First-principles data

HfTiB2 (space group Pmn21)
functional: DFT-LDA
near-Fermi-level density of states (DOS, window half-width ≈ 0.2 eV): 0.534 states/eV per atom

In2GaN3 (space group P-3m1), +1.5% biaxial strain in the (10-10) plane
functional: r²SCAN
theoretical VBM–CBM gap: 0.99 eV

Ba3Sn2TiO9 (space group P4/mmm, #123), biaxial ε_∥ = +1.6%, (100) plane
functional: GGA-PBEsol
conduction-band effective mass: 0.24 m₀

Ca3P2 (space group P-3m1, #164), uniaxial [11-20] strain of -1%
functional: DFT-LDA
hole conductivity effective mass (directional harmonic mean): 0.454 m₀
strain energy E_s: 0.360 meV atom⁻¹
stress along the uniaxial loading direction (positive for tension): -0.433 GPa